[SevenNet-0 (machine-learned potential)] tetragonal ordered Sr0.75Ca0.25Cl2 in I4/mmm: heat of formation = -2.5 eV/atom
[MACE-MPA-0 (machine-learned potential)] Y2LuAlO in P4/mmm: heat of formation = -1.4 eV/atom
[HSE06] tetragonal CoNiCu in P4mm: heat of formation = 0.0 eV/atom
[LDA] Ti4Si3GeS4 in I-42m: heat of formation = -1.1 eV/atom
[SG4] cubic Hf2RuRh in Fm-3m: heat of formation = -0.8 eV/atom
[PBEsol] rhombohedral Ca3CdRu2Zn6 in R3m: heat of formation = -0.2 eV/atom
[MACE-MPA-0 (machine-learned potential)] rhombohedral Ag2SnSb in R3m: heat of formation = 0.1 eV/atom
[SOGGA] rhombohedral BaAgF6 in R-3m: heat of formation = -2.0 eV/atom
[PBEsol] CaSO4 in I41/amd: heat of formation = -2.3 eV/atom; vs measured: CaSO4 (anhydrite, Cmcm): formation enthalpy = -342.4 kcal/mol (298 K)
[PET-OMat-S (machine-learned potential)] rhombohedral LaCo4Al3 in R-3m: heat of formation = -0.4 eV/atom
[MS2] tetragonal Li2CdSiSe4 in I-4 (remark: doubtful: it includes the strain energy of another functional's geometry): heat of formation = -0.9 eV/atom
[PBEsol] Zn7S2Te5 in R3m: heat of formation = -0.5 eV/atom
[HSE06] trigonal HfWSe2Te2 in P3m1 (remark: doubtful: it includes the strain energy of another functional's geometry): heat of formation = -0.6 eV/atom
[SevenNet-l3i5 (machine-learned potential)] cubic TiRh4Pt in F-43m: heat of formation = -0.2 eV/atom
[r²SCAN] hexagonal LaAuSi in P6_3/mmc: heat of formation = -0.9 eV/atom
[r²SCAN] orthorhombic ordered Rb0.5K0.5AuSe0.75S0.25 in Imm2: heat of formation = -0.9 eV/atom